DFT results

rev-vdW-DF2 run on bilayer of α-In2Se3-type Ga2Se3 (fourfold side down) in AbBcA CaAbC stacking, sites lettered from the bottom, anions in capitals (remark: not checked against measurements; rough, as the gap is nearly or fully closed; sensitive to the choice of valence shells) finished: energy relative to AbBcA BcCaB stacking = 9.8 meV per unit cell, interlayer spacing between the facing atomic planes = 3.208 Å
rev-vdW-DF2 in Quantum ESPRESSO on VASP's geometries run on bilayer of α-In2Se3 (fourfold side down) midway between AbBcA BcCaB and AbBcA CaAbC stacking, sites lettered from the bottom, anions in capitals (remark: not checked against measurements; rough, as the gap is nearly or fully closed; a layer's own planes slip at some shifts, so it may keep its form only by symmetry; sensitive to the choice of valence shells) finished: energy relative to AbBcA BcCaB stacking = 25.61 meV per unit cell